Computed values

At the harmonic transition-state theory on optB88-vdW//rev-vdW-DF2 level, the reaction CH2NH2* → CHNH2* + H* on Sc/Si-terminated ScSi(010) (axes c < a < b) (remark: the same calculation in rev-vdW-DF2 missed its lab check on barriers) shows a log10 k_f(200 °C) in s⁻¹ of -2.3, a log10 k_f(300 °C) in s⁻¹ of 0.4, a log10 k_f(400 °C) in s⁻¹ of 2.3 and a log₁₀(k_−1/s⁻¹), reverse step, per site with θ = 1 for each reacting adsorbate, T = 300 °C of 5.5.
According to HISS, interstitial Ir (Irᵢ) in monoclinic hafnium oxide (space group P2₁/c, no. 14) (net spin 0 μB at charge +3 and 1 μB at charge +2) (remark: a lower electronic state was found; an unsure charge correction; such values missed their lab check) has a FWHM at 0 K of the luminescence from electron capture by a centre of charge +3 of 0.71 eV.
According to RPBE, interfacial Ni in the Rh(111)/Ti-TiN(111) coincidence interface (Ti-terminated TiN) (one solute atom per 1.00 nm², matched at 16:13 surface cells, rotated by 13.9°, TiN strained by -0.4% and -0.4%) (remark: not checked against measurements; an idealized interface, with no sites tried inside the TiN) has a solute binding energy at the most stable site relative to a substitutional site in bulk Rh, negative if bound of -0.13 eV.
According to DFT (PBEsol), Zn segregated at the Σ5 (210)[001] symmetric tilt grain boundary in bcc Mo (one solute atom per 0.89 nm²) (remark: only its sign in r2SCAN was checked against measurements) has a free-surface minus interface segregation energy per solute atom (Rice-Wang, negative = embrittling), with the most stable site on either fracture surface of -1.30 eV.
At the r²SCAN+rVV10 level, an antiparallel bilayer of CdI2-type CaCl2 on InSe in AbbA CbA stacking (sites lettered from the bottom, anions in capitals, strained to a common lattice) (remark: not checked against measurements) shows a VBM relative to the vacuum level above (at 0.22 of the way from Γ to K) of -6.102 eV, a VBM weight on layer 1 from the bottom of 97 %, a VBM weight on layer 2 from the bottom of 3 %, an E_C(Γ) − E_vac,top of -4.149 eV, a CBM weight on layer 1 from the bottom of 98 % and a CBM weight on layer 2 from the bottom of 2 %.
According to r²SCAN-D4//PBE0-D3(BJ), the gas-phase reaction In(NH2)(NMe2)2 → In(NH2)(NMe2) + NMe2 (remark: not checked against measurements) has a bond strength as the dissociation enthalpy at T = 298 K of 191.3 kJ/mol.
At the scalar-relativistic r²SCAN level, an isolated pair of neutral Fe and La atoms (lowest electronic state found, classical scattering by the repulsive part of the potential, by centre-of-mass energy) (remark: not checked against measurements) shows a momentum transfer cross-section σ_mt at a collision energy of 100 eV of 3.94 Å², a momentum transfer cross-section σ_mt at a collision energy of 300 eV of 2.63 Å², a momentum transfer cross-section σ_mt at a collision energy of 1000 eV of 1.51 Å² and a momentum transfer cross-section σ_mt at a collision energy of 3000 eV of 0.804 Å².
At the LAK on r²SCAN geometries level, a Ga atom (bonded to 4 O at 1.83 to 1.86 Å) in amorphous In-Ga-Zn oxide (In:Ga:Zn = 3:1:2) (defect-free, quenched sample 1) (remark: such values missed their lab check; a learned potential made the glass) shows a ⁷¹Ga quadrupole coupling C_Q (eQV_zz/h) of -11.0 MHz.
According to HSE06-D3//r²SCAN+rVV10, HfCl₄/fluorinated β-Ga₂O₃(010) (F_t 2.9 nm⁻², F_br 8.7 nm⁻²) (coverage 0.73 per nm², intact) (remark: not checked against measurements; the surface is metastable, as it has a lower form; at best metastable, as a reacted form is lower in r2SCAN+rVV10; a bond of the surface opens) has an E_ad (negative values indicate attraction to the surface) of -2.13 eV.
At the r²SCAN with HSE06 band edges level, Bi on Ga's site in zinc-blende GaAs (space group F-43m) shows a lowest stable charge state of 0.00 e.
At the ωB97M(2) with measured sublimation enthalpies level, the reaction RuOF4(g) + 3 HCOOH(g) → Ru(s) + 3 CO2(g) + H2O(g) + 4 HF(g) (remark: the same calculation in ωB97M-V missed its lab check) shows a ΔH_rxn(298 K) of -6.15 eV.
According to ωB97M-V//r²SCAN+rVV10, the reaction Hf* + 4 F* + HCOOH(g) → Hf vacancy + HfF3(HCOO)(g) + HF(g) at a top Hf atom (originally bonded to 6 F) on HfF₄(100) facet (1.52 nm² cell) (remark: r2SCAN+rVV10 missed its lab check on which materials etch) has an overall ΔE per removed atom of 3.84 eV.
At the harmonic transition-state theory on optB88-vdW//rev-vdW-DF2 level, SiN* → N* + Si* on the Si-terminated (101̄2) surface of TaSi₂ (remark: the same calculation in rev-vdW-DF2 missed its lab check on barriers; the surface itself rearranges) shows a log₁₀(k_−1/s⁻¹), reverse step, per site with θ = 1 for each reacting adsorbate, T = 300 °C of 6.2.
At the PBE0-D3(BJ) level, the gas-phase reaction LiCl → Li + Cl shows a Li-Cl bond length to the leaving ligand in the reactant of 2.022 Å, a total Mayer-Wiberg bond order to the leaving ligand of 0.30, a reciprocal of the compliance constant of the bond that breaks of 141 N/m, a Bader charge of the leaving ligand in the reactant of -0.92 e and a vertical bond dissociation energy, electronic energy only of 454 kJ/mol.
At the r²SCAN+rVV10 level, rock-salt AlN co-doped with 12.5 at.% Mg and 12.5 at.% Si (cation basis) (stress-free, one quasi-random Al36Mg6Si6N48 cell) (remark: not checked against measurements) shows an a lattice parameter of 4.044 Å.
According to TASK on r²SCAN geometries, carbon-doped InAs (F-43m) with a dopant concentration of 5.6×10²⁰ atoms/cm³ (3.12% of the arsenic replaced) (periodic array of neutral dopants, at the undoped r2SCAN+rVV10 lattice, no spin-orbit coupling) (remark: not checked against measurements) has an E_VBM − E_F (pristine host, rigid bands, equal hole concentration) of 0.188 eV and a N(E_F) of the undoped host with rigid bands at the same hole concentration of 4.5e+21 per eV per cm³.
According to r²SCAN+rVV10//rev-vdW-DF2, cyclo[CCHCHCHCHCH]* to cyclo[CCCHCHCHCH]* + H* over Ru/Si-terminated CsCl-type RuSi(110) (remark: not checked against measurements) has a ΔE_rxn (species adsorbed separately) of 0.63 eV.
According to PBE0-D3(BJ)//ωB97X-D3(BJ), the gas-phase dissociative electron attachment e⁻ + Ga(hfac) → Ga + hfac⁻ (hfac: hexafluoroacetylacetonato) (remark: not checked against measurements) has a thermochemical threshold at 0 K of 0.57 eV.
At the PBEsol ΔSCF on r²SCAN+rVV10 geometries level, a C atom (bonded to H, 2 C and Y; one of 12 alike) of intact adsorbed Y(MeCp)3 on silanol-terminated SiO₂ (α-cristobalite, (101) face) with 4.9 single ≡Si–OH sites per nm² (coverage 0.61 per nm²) (remark: its lab check passed, but had no case like this) shows a C 1s BE (vs. E_vac of the adsorbate-free surface, one-point calibration to experiment) of 289.04 eV.
At the DD-r²SCAN + one-dimensional multiphonon theory with HSE06 coupling level, interstitial Ag (Agᵢ) in 4H-silicon carbide (net spin 1 μB at charge 0 and 0 μB at charge -1, in a metastable form at charge -1) (remark: one charge is never the lowest (negative U); such values missed their lab check badly, and real capture can be far faster) shows a direct MPE electron capture cross section at room temperature (initial charge 0) of 3.9e-15 cm².
At the DFT (PBEsol) level, monoclinic P21/c ZrO₂ doped with 12.5% Ce on the cation sites (stress-free, one quasi-random Zr28Ce4O64 cell) (remark: not checked against measurements) shows an ε_∞ (mean) of 5.56.
According to r²SCAN+rVV10, a shorted capacitor of polar (Pca21) Hf0.5Zr0.5O2 (111) between Ru(0001) electrodes (8 cation planes thick, ordered alloy, hcp Ru strained to fit the film, abrupt single-domain model, polarization counted from cubic fluorite, planes counted from the interface that the polarization points away from) (remark: not checked against measurements) has a mean net Bader charge on the cations of cation layer 1 of 2.57 e, a mean net Bader charge on the cations of cation layer 2 of 2.67 e, a mean net Bader charge on the cations of cation layer 3 of 2.67 e, a mean net Bader charge on the cations of cation layer 4 of 2.67 e, a mean net Bader charge on the cations of cation layer 5 of 2.67 e and a mean net Bader charge on the cations of cation layer 6 of 2.67 e.
At the transition-state theory on rev-vdW-DF2//r²SCAN+rVV10 level, MoOCl4 adsorbed on a full inhibitor layer of bis(dimethylamino)dimethylsilane (bound by SiMe2(NMe2)2 + H* → SiC4H12N* + C2H7N; 1.8 per nm²), less one molecule per cell, on amorphous Al₂O₃ with 7.2 OH/nm² (1.11 nm² cell) (remark: not checked against measurements; one patch of a glass that a learned potential made; the slab has a lower form; with estimated vibrations) shows an activation energy of non-dissociative desorption at 400 °C (Arrhenius) of 0.73 eV, a log10 of the molecular desorption rate constant in s⁻¹ at 250 °C of 10.5, a log10 of the molecular desorption rate constant in s⁻¹ at 400 °C of 12.1 and a log10 of the molecular desorption rate constant in s⁻¹ at 550 °C of 13.1.
According to a collision-limit estimate on r²SCAN-D4//PBE0-D3(BJ), the gas-phase reaction [AgH]2 → 2 AgH (remark: not checked against measurements) has an upper-bound log10 k(p→∞) at 200 °C, with k in s⁻¹ of 2.8, an upper-bound log10 k(p→∞) at 300 °C, with k in s⁻¹ of 4.9 and an upper-bound log10 k(p→∞) at 400 °C, with k in s⁻¹ of 6.4.
According to r²SCAN-D4//ωB97X-D3(BJ), the gas-phase dissociation SiMe3(OAc) → SiMe3 + OAc (remark: not checked against measurements) has a BDE(0 K) of 4.79 eV.
At the HSE06 on r²SCAN geometries level, an H atom (neighbours Zn at 1.69 Å (which has 3 O), In at 1.95 Å (4 O); nearest O at 2.52 and 2.68 Å) at an O vacancy holding one H (charge +1; as H on metal; the missing O was bonded to 2 In and 2 Zn; nearest metals Zn at 2.2 Å, In at 2.2 Å, Zn at 2.6 Å, Zn at 2.6 Å and In at 2.7 Å) in In-Ga-Zn oxide (amorphous, 5:1:6 metal atomic ratio) (remark: such values missed their lab check, which had only other elements; a learned potential made the glass) shows a ²H quadrupole coupling C_Q (eQV_zz/h) of 0.042 MHz and an asymmetry parameter of the nuclear quadrupole interaction of 0.72.
At the PBE0-D3(BJ)//ωB97X-D3(BJ) level, the gas-phase dissociation Mo(NtBu)H → Mo(NtBu) + H (remark: not checked against measurements; a ground state's spin is unsure) shows a BDE(0 K) of 3.18 eV.
At the DD-r²SCAN level, a nitrogen–silicon divacancy (VN–VSi) in disilicon dinitride oxide (Si₂N₂O) (space group Cmc2₁, no. 36) (in its lowest form at each charge) (remark: the supercell may bias an open shell's anisotropy; not checked against measurements) shows a lowest principal value of the elastic dipole tensor for q = +1, E_F = E_VBM (positive = expansive) of -45.4 eV, a middle eigenvalue of the elastic dipole tensor, charge state +1, E_F at the valence band maximum (positive for lattice expansion) of -6.8 eV and a maximum eigenvalue of the elastic dipole tensor P_ij for q = +1 and E_F = E_VBM (positive = expansive) of 3.8 eV.
According to ωB97M-V/SMD//B3LYP-D4, the aqueous cleavage of the Si-H bond of Si-H on the dimer of a nine-atom cage cut from Si(100) and capped with H (a cluster model of silicon) by water (3 further explicit waters, in pure water, associative path) (remark: this method missed its lab check) has a ΔE_elec of the reactant complex vs. separated reactants of -21.6 kJ/mol, an E_el(TS1) − E_el(separated reactants) for Si–O bond formation with 2 H transfers of 71.3 kJ/mol, an electronic energy of INT (adduct) relative to infinitely separated reactants of 69.5 kJ/mol, an electronic energy of the second transition state relative to the separated reactants (Si-H breaks and 2 H transfers) of 100.9 kJ/mol and an E_elec(PC) rel. to isolated reactants of -43.5 kJ/mol.
According to r2SCAN meta-GGA, a Ga atom (bonded to 4 O; 2.27 Å from the defect) at interstitial H (charge +1; as a hydroxyl; nearest metals Ga at 2.3 Å, Ga at 2.3 Å, Zn at 2.5 Å, In at 2.9 Å and In at 3.0 Å) in underdense amorphous InGaZnO₄ of density 5.53 g/cm³ (remark: such values missed their lab check; a learned potential made the glass; includes a lasting rearrangement of the glass; the sign means little, as η is near 1) has a ⁷¹Ga quadrupole coupling C_Q (eQV_zz/h) of 14.3 MHz and an asymmetry parameter of the nuclear quadrupole interaction of 0.96.
At the B3LYP-D4/C-PCM level, the first intermediate in the aqueous cleavage of the Ge-Si bond of Ge(OSiH3)2(SiH3)-SiH3 (a cluster model of SiGe under its native oxide) by F⁻ (3 further explicit waters, etchant at 1 mol/L, associative path; at this point: adduct) shows a Ge–Si distance to the leaving group of 2.392 Å, a new Ge–F bond length of 2.356 Å and an angle between the newly bound group and the leaving group at the reaction center of 79 °.
According to DD-PBE0 on HSE06 geometries, Ag on the Zn site (AgZn) in B4 zinc oxide (charge 0, spin 1/2, about C3v symmetry, nucleus: O with 3 Zn at 1.93 to 1.95 Å and 1 Ag at 2.21 Å, 2.21 Å from the atom with the most spin, mean of 3 alike) has an a_iso(¹⁷O) of -8.28 MHz, a ¹⁷O anisotropic HFCC A_aniso (A∥ = A_iso + 2A_aniso) of -10.4 MHz, an e²qQ/h for ¹⁷O of 1.06 MHz and a spin density integrated over the atom's Voronoi cell of 0.060 electrons.